DFT results

PdPt4 in Immm was studied in DFT-r2SCAN, where its unscreened plasma energy of free electrons equals 7.00 eV, its least unscreened plasma energy over polarisations equals 6.69 eV, its plasmonic quality −ε1/ε2 at 633 nm equals 1.1, its sunlight absorbed by an opaque piece equals 20 %, its daylight through a 10 nm film equals 18 % and its width of hyperbolic range equals 0.00 eV.
monoclinic SnAlAu<sub>3</sub> in #12 was studied in DFT-r2SCAN, where its unscreened plasma energy of free electrons equals 5.56 eV, its least unscreened plasma energy over polarisations equals 4.80 eV, its lowest plasmon equals 10.60 eV, its plasmonic quality −ε1/ε2 at 633 nm equals 1.0, its sunlight absorbed by an opaque piece equals 25 % and its daylight through a 10 nm film equals 25 %.
tetragonal In<sub>2</sub>Zn<sub>2</sub>La in #139 was studied in DFT-r2SCAN, where its unscreened plasma energy of free electrons equals 4.55 eV, its least unscreened plasma energy over polarisations equals 3.58 eV, its lowest plasmon equals 12.19 eV, its plasmonic quality −ε1/ε2 at 633 nm equals 0.06, its sunlight absorbed by an opaque piece equals 40 % and its daylight through a 10 nm film equals 18 %.
Within DFT-r2SCAN, hexagonal InAuNb<sub>4</sub>C<sub>2</sub> in #187 is found to have a unscreened plasma energy of free electrons of 3.57 eV, a least unscreened plasma energy over polarisations of 2.44 eV, a lowest plasmon of 17.09 eV, a plasmonic quality −ε1/ε2 at 633 nm of 0.04, a sunlight absorbed by an opaque piece of 43 % and a daylight through a 10 nm film of 24 %.
Within DFT-r2SCAN, monoclinic WTa<sub>4</sub>Ti in #12 is found to have a unscreened plasma energy of free electrons of 5.27 eV, a least unscreened plasma energy over polarisations of 5.00 eV, a lowest plasmon of 21.68 eV, a plasmonic quality −ε1/ε2 at 633 nm of 0.22, a sunlight absorbed by an opaque piece of 35 % and a daylight through a 10 nm film of 32 %.
monoclinic Ni<sub>2</sub>Sr in #12 was studied in DFT-r2SCAN, where its unscreened plasma energy of free electrons equals 2.67 eV, its least unscreened plasma energy over polarisations equals 1.61 eV, its lowest plasmon equals 8.35 eV, its plasmonic quality −ε1/ε2 at 633 nm equals 0.13, its sunlight absorbed by an opaque piece equals 44 % and its daylight through a 10 nm film equals 32 %.
Within DFT-r2SCAN, monoclinic Ga<sub>7</sub>Zn<sub>5</sub> in #12 is found to have a unscreened plasma energy of free electrons of 9.16 eV, a least unscreened plasma energy over polarisations of 8.02 eV, a lowest plasmon of 13.51 eV, a plasmonic quality −ε1/ε2 at 633 nm of 2.2, a sunlight absorbed by an opaque piece of 9 % and a daylight through a 10 nm film of 8 %.
Within DFT-r2SCAN, cubic Al<sub>2</sub>Ni<sub>6</sub>Dy<sub>3</sub> in #229 is found to have a unscreened plasma energy of free electrons of 2.31 eV, a lowest plasmon of 14.44 eV, a plasmonic quality −ε1/ε2 at 633 nm of 0.44, a sunlight absorbed by an opaque piece of 39 %, a daylight through a 10 nm film of 22 % and a mean interband ε2 from 800 to 2500 nm of 45.
Within DFT-r2SCAN, Ba2ScPt4Ga3 in P-4m2 is found to have a unscreened plasma energy of free electrons of 3.63 eV, a least unscreened plasma energy over polarisations of 1.98 eV, a lowest plasmon of 12.01 eV, a plasmonic quality −ε1/ε2 at 633 nm of 0.39, a sunlight absorbed by an opaque piece of 42 % and a daylight through a 10 nm film of 37 %.
Within DFT-r2SCAN, monoclinic Pd<sub>8</sub>Ge<sub>2</sub>Bi in #12 is found to have a unscreened plasma energy of free electrons of 4.74 eV, a least unscreened plasma energy over polarisations of 4.07 eV, a plasmonic quality −ε1/ε2 at 633 nm of 0.28, a sunlight absorbed by an opaque piece of 37 %, a daylight through a 10 nm film of 27 % and a width of hyperbolic range of 0.00 eV.
Within DFT-r2SCAN, orthorhombic BiAg<sub>5</sub>Mg<sub>6</sub> in #71 is found to have a unscreened plasma energy of free electrons of 5.59 eV, a least unscreened plasma energy over polarisations of 5.16 eV, a lowest plasmon of 9.99 eV, a plasmonic quality −ε1/ε2 at 633 nm of 1.1, a sunlight absorbed by an opaque piece of 22 % and a daylight through a 10 nm film of 22 %.
monoclinic Ga<sub>5</sub>Au in #12 was studied in DFT-r2SCAN, where its unscreened plasma energy of free electrons equals 5.94 eV, its least unscreened plasma energy over polarisations equals 4.81 eV, its lowest plasmon equals 14.19 eV, its plasmonic quality −ε1/ε2 at 633 nm equals 0.72, its sunlight absorbed by an opaque piece equals 22 % and its daylight through a 10 nm film equals 10 %.
tetragonal Ni<sub>9</sub>NbSc<sub>2</sub> in #123 was studied in DFT-r2SCAN, where its unscreened plasma energy of free electrons equals 2.97 eV, its least unscreened plasma energy over polarisations equals 2.92 eV, its lowest plasmon equals 14.67 eV, its sunlight absorbed by an opaque piece equals 39 %, its daylight through a 10 nm film equals 11 % and its width of hyperbolic range equals 0.00 eV.
Li2RhSi2 in R-3m was studied in DFT-r2SCAN, where its unscreened plasma energy of free electrons equals 6.18 eV, its least unscreened plasma energy over polarisations equals 5.63 eV, its lowest plasmon equals 18.90 eV, its sunlight absorbed by an opaque piece equals 45 %, its daylight through a 10 nm film equals 32 % and its width of hyperbolic range equals 0.00 eV.
monoclinic Y<sub>3</sub>AsTe<sub>2</sub> in #12 was studied in r2SCAN+rVV10, where its unscreened plasma energy of free electrons equals 3.65 eV, its least unscreened plasma energy over polarisations equals 3.04 eV, its lowest plasmon equals 16.18 eV, its sunlight absorbed by an opaque piece equals 58 %, its daylight through a 10 nm film equals 66 % and its width of hyperbolic range equals 0.20 eV.
orthorhombic TaRh<sub>2</sub>Si in #63 was studied in DFT-r2SCAN, where its unscreened plasma energy of free electrons equals 3.70 eV, its least unscreened plasma energy over polarisations equals 3.17 eV, its lowest plasmon equals 22.04 eV, its sunlight absorbed by an opaque piece equals 44 %, its daylight through a 10 nm film equals 16 % and its width of hyperbolic range equals 0.00 eV.
monoclinic Zr<sub>4</sub>N<sub>3</sub> in #12 was studied in DFT-r2SCAN, where its unscreened plasma energy of free electrons equals 3.98 eV, its least unscreened plasma energy over polarisations equals 3.35 eV, its lowest plasmon equals 15.16 eV, its sunlight absorbed by an opaque piece equals 40 %, its daylight through a 10 nm film equals 19 % and its width of hyperbolic range equals 0.00 eV.
tetragonal CuPtLaGe<sub>2</sub> in #119 was studied in DFT-r2SCAN, where its unscreened plasma energy of free electrons equals 5.19 eV, its least unscreened plasma energy over polarisations equals 4.62 eV, its lowest plasmon equals 14.40 eV, its sunlight absorbed by an opaque piece equals 46 %, its daylight through a 10 nm film equals 33 % and its width of hyperbolic range equals 0.00 eV.
Within DFT-r2SCAN, ScNi2In2 in P4/nmm is found to have a unscreened plasma energy of free electrons of 3.92 eV, a least unscreened plasma energy over polarisations of 2.12 eV, a lowest plasmon of 12.65 eV, a plasmonic quality −ε1/ε2 at 633 nm of 0.12, a sunlight absorbed by an opaque piece of 39 % and a daylight through a 10 nm film of 26 %.
tetragonal Al<sub>2</sub>MnW in #99 was studied in DFT-r2SCAN, where its unscreened plasma energy of free electrons equals 3.01 eV, its least unscreened plasma energy over polarisations equals 1.73 eV, its lowest plasmon equals 20.43 eV, its interband onset equals 0.89 eV, its sunlight absorbed by an opaque piece equals 48 % and its daylight through a 10 nm film equals 15 %.
Within DFT-r2SCAN, rhombohedral Al<sub>2</sub>Ga<sub>3</sub>Ag<sub>6</sub> in #166 is found to have a unscreened plasma energy of free electrons of 7.82 eV, a least unscreened plasma energy over polarisations of 6.37 eV, a lowest plasmon of 9.80 eV, a plasmonic quality −ε1/ε2 at 633 nm of 1.2, a sunlight absorbed by an opaque piece of 18 % and a daylight through a 10 nm film of 20 %.
YCu2Zn2 in I4/mmm was studied in DFT-r2SCAN, where its unscreened plasma energy of free electrons equals 6.76 eV, its least unscreened plasma energy over polarisations equals 6.04 eV, its lowest plasmon equals 12.88 eV, its plasmonic quality −ε1/ε2 at 633 nm equals 1.9, its sunlight absorbed by an opaque piece equals 23 % and its daylight through a 10 nm film equals 45 %.
tetragonal Ga<sub>2</sub>Pd<sub>4</sub>MnCr in #123 was studied in DFT-r2SCAN, where its unscreened plasma energy of free electrons equals 4.28 eV, its least unscreened plasma energy over polarisations equals 4.10 eV, its lowest plasmon equals 11.88 eV, its plasmonic quality −ε1/ε2 at 633 nm equals 0.01, its sunlight absorbed by an opaque piece equals 42 % and its daylight through a 10 nm film equals 22 %.
Within DFT-r2SCAN, monoclinic Sn<sub>3</sub>GaSr in #12 is found to have a unscreened plasma energy of free electrons of 4.74 eV, a least unscreened plasma energy over polarisations of 2.34 eV, a lowest plasmon of 12.35 eV, a plasmonic quality −ε1/ε2 at 633 nm of 0.32, a sunlight absorbed by an opaque piece of 33 % and a daylight through a 10 nm film of 19 %.
hexagonal Zn<sub>3</sub>Pd<sub>2</sub>CoHf<sub>3</sub> in #189 was studied in DFT-r2SCAN, where its unscreened plasma energy of free electrons equals 2.20 eV, its least unscreened plasma energy over polarisations equals 1.65 eV, its lowest plasmon equals 12.51 eV, its sunlight absorbed by an opaque piece equals 46 %, its daylight through a 10 nm film equals 24 % and its width of hyperbolic range equals 0.00 eV.
Within DFT-r2SCAN, cubic Zr<sub>7</sub>Mg in #225 is found to have a unscreened plasma energy of free electrons of 3.92 eV, a lowest plasmon of 15.55 eV, a plasmonic quality −ε1/ε2 at 633 nm of 0.38, a sunlight absorbed by an opaque piece of 36 %, a daylight through a 10 nm film of 25 % and a mean interband ε2 from 800 to 2500 nm of 46.
hexagonal Ni<sub>4</sub>HoB in #191 was studied in DFT-r2SCAN, where its unscreened plasma energy of free electrons equals 3.72 eV, its least unscreened plasma energy over polarisations equals 2.92 eV, its lowest plasmon equals 14.89 eV, its plasmonic quality −ε1/ε2 at 633 nm equals 0.21, its sunlight absorbed by an opaque piece equals 37 % and its daylight through a 10 nm film equals 20 %.
CoNi2Cu in Pmmm was studied in DFT-r2SCAN, where its unscreened plasma energy of free electrons equals 6.71 eV, its least unscreened plasma energy over polarisations equals 6.44 eV, its lowest plasmon equals 11.37 eV, its plasmonic quality −ε1/ε2 at 633 nm equals 0.75, its sunlight absorbed by an opaque piece equals 28 % and its daylight through a 10 nm film equals 23 %.
Within DFT-r2SCAN, orthorhombic Zn<sub>2</sub>FeMn in #65 is found to have a unscreened plasma energy of free electrons of 5.89 eV, a least unscreened plasma energy over polarisations of 5.31 eV, a lowest plasmon of 14.79 eV, a plasmonic quality −ε1/ε2 at 633 nm of 0.32, a sunlight absorbed by an opaque piece of 37 % and a daylight through a 10 nm film of 32 %.
CaZrIr4 in F-43m was studied in DFT-r2SCAN, where its unscreened plasma energy of free electrons equals 2.42 eV, its lowest plasmon equals 8.30 eV, its plasmonic quality −ε1/ε2 at 633 nm equals 0.06, its sunlight absorbed by an opaque piece equals 32 %, its daylight through a 10 nm film equals 9 % and its mean interband ε2 from 800 to 2500 nm equals 68.
Within DFT-r2SCAN, rhombohedral AlPtPdLa in #160 is found to have a unscreened plasma energy of free electrons of 5.07 eV, a least unscreened plasma energy over polarisations of 4.00 eV, a lowest plasmon of 12.11 eV, a plasmonic quality −ε1/ε2 at 633 nm of 0.46, a sunlight absorbed by an opaque piece of 39 % and a daylight through a 10 nm film of 40 %.
Within DFT-r2SCAN, orthorhombic Ga<sub>4</sub>Au<sub>5</sub>Sr<sub>2</sub> in #69 is found to have a unscreened plasma energy of free electrons of 4.43 eV, a least unscreened plasma energy over polarisations of 3.51 eV, a lowest plasmon of 12.02 eV, a plasmonic quality −ε1/ε2 at 633 nm of 0.79, a sunlight absorbed by an opaque piece of 32 % and a daylight through a 10 nm film of 33 %.